{"formula": "shcherbinaite (vanadium pentoxide)", "case": "Vac_O, site 4e at 0.25 0.1 0.49", "xc": "DD-RSH-CAM", "remark": "further charges may be stable", "charge-state transition level (2+/+) referenced to the VBM [eV]": 1.92}
{"formula": "cubic Ba4NaSb3O12", "sg": "#229", "case": "Mn_Sb", "xc": "r2SCAN with HSE06 band edges", "charge-state transition level (2+/+) referenced to the VBM [eV]": 0.40}
{"formula": "ZnInGaO₄", "sg": "R3m, #160", "case": "potassium substituting for zinc", "xc": "DD-RSH-CAM", "remark": "further charges may be stable; this method failed its lab check on such levels", "charge-state transition level (+/0) referenced to the VBM [eV]": 1.72, "charge-state transition level (+/0) under the CBM [eV]": 2.75}
{"formula": "PtOF2", "sg": "Pca21", "case": "Ni on Pt's site", "xc": "HSE06", "remark": "further charges may be stable", "charge-state transition level (0/−) referenced to the VBM [eV]": 0.71, "charge-state transition level (0/−) under the CBM [eV]": 1.70}
{"formula": "monoclinic hafnium oxide", "case": "Nb_Hf-O_i pair", "xc": "PBE0", "charge-state transition level (−/2−) referenced to the VBM [eV]": 4.63}
{"formula": "Ba(AsF6)F", "sg": "P-1", "case": "Pm on Ba's site", "xc": "r2SCAN with HSE06 band edges", "remark": "4f levels left out", "charge-state transition level (+/−) referenced to the VBM [eV]": 4.19, "charge-state transition level (+/−) under the CBM [eV]": 2.19}
{"formula": "chalcopyrite copper aluminum disulfide", "case": "Gd_Cu", "xc": "r2SCAN with HSE06 band edges", "remark": "4f levels left out", "charge-state transition level (2+/+) referenced to the VBM [eV]": 1.77, "charge-state transition level (2+/+) under the CBM [eV]": 1.39, "charge-state transition level (+/0) referenced to the VBM [eV]": 1.89, "charge-state transition level (+/0) under the CBM [eV]": 1.27, "charge-state transition level (0/−) under the CBM [eV]": 0.39}
{"formula": "ZrOTe", "sg": "P4/nmm", "case": "Nb on Zr's site", "xc": "r2SCAN+rVV10 with HSE06 band edges", "charge-state transition level (+/0) referenced to the VBM [eV]": 0.18, "charge-state transition level (+/0) under the CBM [eV]": 1.11}
{"formula": "Al2SbAs", "sg": "I-42d", "case": "O on Sb's site", "xc": "DD-RSH-CAM", "remark": "further charges may be stable", "charge-state transition level (+/−) referenced to the VBM [eV]": 1.00, "charge-state transition level (+/−) under the CBM [eV]": 0.91}
{"formula": "Hf2ZrPt4Sb4", "sg": "I-42m", "case": "C on Sb's site, site 4e at 0 0 0.27", "xc": "DD-RSH-CAM", "charge-state transition level (+/0) referenced to the VBM [eV]": 0.23, "charge-state transition level (+/0) under the CBM [eV]": 1.06, "charge-state transition level (0/−) referenced to the VBM [eV]": 0.58, "charge-state transition level (0/−) under the CBM [eV]": 0.71}
{"formula": "trigonal yttrium oxyfluoride", "case": "W_i", "xc": "r2SCAN with HSE06 band edges", "remark": "further charges may be stable", "charge-state transition level (2+/+) referenced to the VBM [eV]": 4.41, "charge-state transition level (2+/+) under the CBM [eV]": 2.23, "charge-state transition level (+/0) referenced to the VBM [eV]": 5.48, "charge-state transition level (+/0) under the CBM [eV]": 1.17}
{"formula": "perovskite CaZrS3", "sg": "Pnma", "case": "interstitial Zr", "xc": "DD-RSH-CAM", "remark": "further charges may be stable", "charge-state transition level (4+/3+) referenced to the VBM [eV]": 1.61, "charge-state transition level (4+/3+) under the CBM [eV]": 0.61, "charge-state transition level (3+/2+) referenced to the VBM [eV]": 1.81, "charge-state transition level (3+/2+) under the CBM [eV]": 0.41, "charge-state transition level (2+/+) referenced to the VBM [eV]": 2.02, "charge-state transition level (2+/+) under the CBM [eV]": 0.20}
{"formula": "Sr2YTaO6", "sg": "P21/c", "case": "Sr vacancy", "xc": "r2SCAN with HSE06 band edges", "charge-state transition level (2+/+) referenced to the VBM [eV]": 0.05, "charge-state transition level (2+/+) under the CBM [eV]": 5.42}
{"formula": "B1 lead telluride", "case": "Pb_Te", "xc": "HSE06", "charge-state transition level (−/2−) referenced to the VBM [eV]": 0.52, "charge-state transition level (−/2−) under the CBM [eV]": 0.63}
{"formula": "orthorhombic silver(III) oxide", "sg": "#43", "case": "V_O, site 16b at 0.02 0.33 0.12", "xc": "DD-RSH-CAM", "charge-state transition level (2+/+) referenced to the VBM [eV]": 0.89, "charge-state transition level (2+/+) under the CBM [eV]": 1.04}
{"formula": "tetragonal SnZnCuAgTe4", "sg": "#82", "case": "Sb_Sn", "xc": "HSE06", "charge-state transition level (+/0) referenced to the VBM [eV]": 0.14, "charge-state transition level (+/0) under the CBM [eV]": 0.30}
{"formula": "h-BN", "sg": "P63/mmc", "case": "C on N's site next to a vacancy of N", "xc": "r2SCAN", "remark": "C_N–v_N(-1) is lower with its parts further apart", "charge-state transition level (−/2−) referenced to the VBM [eV]": 4.78}
{"formula": "anti-Ruddlesden–Popper Bi2Ca4O", "case": "Bi_O", "xc": "r2SCAN+rVV10 with HSE06 band edges", "charge-state transition level (0/−) referenced to the VBM [eV]": 0.89, "charge-state transition level (0/−) under the CBM [eV]": 0.54}
{"formula": "Mg2GeO4", "sg": "Pnma", "case": "interstitial O", "xc": "r2SCAN with HSE06 band edges", "charge-state transition level (2+/+) referenced to the VBM [eV]": 0.14}
{"formula": "orthorhombic PtSiSb", "sg": "#61", "case": "V_Pt", "xc": "HSE06", "charge-state transition level (0/−) referenced to the VBM [eV]": 0.33, "charge-state transition level (0/−) under the CBM [eV]": 0.06}
{"formula": "MgNb2O6", "sg": "Pbcn", "case": "W on Nb's site", "xc": "r2SCAN with HSE06 band edges", "remark": "further charges may be stable", "charge-state transition level (+/0) referenced to the VBM [eV]": 4.14, "charge-state transition level (+/0) under the CBM [eV]": 1.05, "charge-state transition level (0/−) referenced to the VBM [eV]": 4.78, "charge-state transition level (0/−) under the CBM [eV]": 0.41, "charge-state transition level (−/3−) referenced to the VBM [eV]": 4.81, "charge-state transition level (−/3−) under the CBM [eV]": 0.39}
{"formula": "rhombohedral molybdenum disulfide", "case": "Cl_S, site 3a at 0 0 0.42", "xc": "HSE06", "charge-state transition level (+/0) referenced to the VBM [eV]": 0.87, "charge-state transition level (+/0) under the CBM [eV]": 0.41}
{"formula": "orthorhombic Ti2CaO5", "sg": "#55", "case": "V_Ca", "xc": "r2SCAN with HSE06 band edges", "remark": "further charges may be stable", "charge-state transition level (4+/2+) referenced to the VBM [eV]": 0.81, "charge-state transition level (4+/2+) under the CBM [eV]": 3.48, "charge-state transition level (2+/0) referenced to the VBM [eV]": 1.35, "charge-state transition level (2+/0) under the CBM [eV]": 2.94, "charge-state transition level (0/2−) referenced to the VBM [eV]": 1.39, "charge-state transition level (0/2−) under the CBM [eV]": 2.90}
{"formula": "monoclinic Al7InN8", "sg": "#8", "case": "N_i", "xc": "r2SCAN with HSE06 band edges", "charge-state transition level (3+/2+) referenced to the VBM [eV]": 0.07, "charge-state transition level (3+/2+) under the CBM [eV]": 4.46}